HSE06-D3(BJ)//r2SCAN+rVV10 gives the reaction Zr-O-H* + SiMe3(NMe2) → Zr-O-SiMe3* + HNMe2 (next cycle's ligand exchange; following O-H* + ZrCl4 → O-ZrCl3* + HCl and then O-ZrCl3* + H2O → O-ZrCl2(OH)* + HCl and then O-ZrCl2(OH)* + H2O → O-ZrCl(OH)2* + HCl and then O-ZrCl(OH)2* + H2O → O-Zr(OH)3* + HCl; the grafted Zr is bonded to one O and one OH of the surface) on OH-terminated α-cristobalite SiO2(101) with 4.9 OH nm⁻² as single silanols (1.63 nm² cell) (remark: r2SCAN+rVV10 missed its lab check on barriers; the barrier may be largely the molecule's release from another site) an intrinsic activation energy (adsorbed state to transition state) of 0.49 eV, a relative energy of the TS (separated reactants = 0) of -0.37 eV, a reverse barrier height measured from the adsorbed product state of 1.01 eV and an overall barrier for reaction and desorption, taken as the largest uphill energy difference from any earlier to any later state of 0.49 eV.